DFT results

1. boron–scandium pair on the aluminum sublattice at the 180-degree (21-30) domain wall in wurtzite-type AlN, IDB* wall with one kink per 2.5 unit cells, moving by kink propagation, q = 0, defect sites (0.333, 0.667, 0) and (-0.667, -0.333, 0) in the non-polar parent cell, wall area per defect 82 Å²: r2SCAN+rVV10 shortest B bond length at the most stable site at the domain wall 1.61 Å, net atomic charge of B from Bader analysis, most stable site at the DW 2.21 e, shortest Sc bond length at the most stable site at the domain wall 2.03 Å, net atomic charge of Sc from Bader analysis, most stable site at the DW 1.89 e, distance from B to its nearest bonded neighbour in the preferred domain 1.62 Å, net Bader charge of B in the lower-energy domain 2.19 e